Computed values

According to transition-state theory on HSE06-D3(BJ)//r2SCAN+rVV10 with a CCSD(T) cluster correction, the reaction O-SiHMe2* + H → O-SiHMe(CH2)* + H2 (hydrogen abstraction by a radical; following O-H* + SiH2Me2 → O-SiHMe2* + H2; the grafted Si is bonded to one O of the surface) on (101) surface of α-cristobalite SiO2 with 4.9 Q³ silanols per nm² (simulation box cross-sectional area: 1.63 nm2) (remark: not checked against measurements) has a log10 of the rate of crossing the barrier in s⁻¹ (from the gas at 1 Torr, per free site, 100 °C) of -0.2, a log10 of the rate of crossing the barrier in s⁻¹ (from the gas at 1 Torr, per free site, 200 °C) of 1.0, a log10 of the rate of crossing the barrier in s⁻¹ (from the gas at 1 Torr, per free site, 300 °C) of 1.8 and a log10 of the rate of crossing the barrier in s⁻¹ (from the gas at 1 Torr, per free site, 400 °C) of 2.4.
At the transition-state theory on RPBE//r2SCAN+rVV10 level, the etch step Cl2(g) → Cl (held as an anion, near the surface but with no covalent bond to it) + Cl (on a further Si and a further Si), with the surface's Si-Si parted (the first reaction of Cl2 near the Ge-Si back bond of (*Si)2(*SiCl)GeCl; Ge in place of the reacting Si atom) on Si(100)-(2×1):Cl with one Cl on each dimer atom (periodic surface cell, 1.18 nm² in area) (remark: r2SCAN+rVV10 missed its lab check on barriers; another bond may react more easily) shows a log10 of the rate of crossing the barrier in s⁻¹ (from the gas at 1 Torr, per free site, 25 °C) of -24.1, a log10 of the rate of crossing the barrier in s⁻¹ (from the gas at 1 Torr, per free site, 250 °C) of -12.8 and a log10 of the rate of crossing the barrier in s⁻¹ (from the gas at 1 Torr, per free site, 600 °C) of -6.7.